HSE06 gives Cu<sub>5</sub>AgNi(100) surface in No. 107 (3.9 Å thick film) a density of states within about 0.2 eV of the Fermi level of 0.296 states/eV per atom, a spin polarisation near the Fermi level of -2.22 % and a largest spin moment on one atom of 1.020 μB. HSE12 predicts that RhInBi in F-43m has a density of states within about 0.2 eV of the Fermi level of 0.328 states/eV per atom and a mean Fermi velocity of 9.772 10⁵ m/s. HISS predicts that a (100) slab of Ir<sub>2</sub>SrSi<sub>2</sub> (film thickness ~8 Å, plane indexed on the ordered lattice, Ru replacing the outermost Ir atoms) has a density of states within about 0.2 eV of the Fermi level of 0.335 states/eV per atom. LDA gives ordered Zr<sub>0.5</sub>Ti<sub>0.5</sub>Ge<sub>0.5</sub>Si<sub>1.5</sub>(100) surface in No. 5 (8.7 Å thick film) a density of states within about 0.2 eV of the Fermi level of 0.502 states/eV per atom. HSE06 predicts that a (0001) film of CaAu3Zn3 (about 10 Å thick (on the ordered crystal's own axes), with La for the outermost Ca) (remark: doubtful) has a density of states within about 0.2 eV of the Fermi level of 0.251 states/eV per atom. PBEsol+SOC gives Al<sub>5</sub>Co<sub>4</sub>Mn(110) surface in No. 123 (4.0 Å thick film) a density of states within about 0.2 eV of the Fermi level of 1.277 states/eV per atom, a largest spin moment on one atom of 2.871 μB and a largest orbital moment on one atom, in size of 0.026 μB. BEEF-vdW gives CuRh<sub>2</sub>Mo in No. 139 a density of states within about 0.2 eV of the Fermi level of 0.592 states/eV per atom and a mean Fermi velocity of 4.657 10⁵ m/s. PBEsol predicts that GaMn<sub>2</sub>Ge(110) surface in No. 107 (3.8 Å thick film) (remark: doubtful) has a density of states within about 0.2 eV of the Fermi level of 0.918 states/eV per atom, a spin polarisation near the Fermi level of 17.21 % and a largest spin moment on one atom of 2.359 μB. PBEsol gives AlCu<sub>5</sub>AgPt(11-20) surface in No. 160 (10.4 Å thick film) a density of states within about 0.2 eV of the Fermi level of 0.355 states/eV per atom. r²SCAN gives InAu<sub>2</sub>Ca(10-10) surface in No. 194 (12.2 Å thick film) a density of states within about 0.2 eV of the Fermi level of 0.474 states/eV per atom. r²SCAN gives the (001) surface of Ir8Al in I4/mmm (3.8 Å film) a density of states within about 0.2 eV of the Fermi level of 1.476 states/eV per atom. HSE06 predicts that a (010) slab of Ag<sub>6</sub>La<sub>5</sub>Sr (parent-cubic {110} orientation, thickness of about 8 Å, with replacement of the outermost silver by magnesium) (remark: doubtful) has a density of states within about 0.2 eV of the Fermi level of 0.972 states/eV per atom.